LuCuO2 (R-3m), +1% biaxial strain in the (10-10) plane / MACE-MPA-0 (machine-learned potential) (remark: without LO-TO splitting) / highest-frequency Γ mode without LO–TO splitting: 608 1/cm